Calculated properties

revPBE0 gives an As atom occupying a Te lattice site (As(Te)) (5-fold site) in CsRbTe3 (space group Cc, No. 9) (1 of 18 replaced) a cell spin magnetic moment of 1 μB and a largest atomic spin magnetic moment of 0.352 μB. SCAN+rVV10 gives a Lu atom occupying a Nb lattice site (Lu(Nb)) in wolframite InNbO4 (1 of 4 replaced) a cell spin magnetic moment of 2 μB and a largest atomic spin magnetic moment of 0.603 μB. BEEF-vdW predicts that a Zn atom occupying a Co lattice site (Zn(Co)) (13-fold site) in Ti5Co4Pd (space group P4/mmm, No. 123) (1 of 16 replaced) (remark: doubtful) has a cell spin magnetic moment of 11.66 μB. HSE06 predicts that a neutral Tl vacancy in Tl3BO3 (space group P63/m) (28-atom cell) (remark: doubtful) has a cell spin magnetic moment of 0.000 μB and a largest atomic spin magnetic moment of 0.000 μB.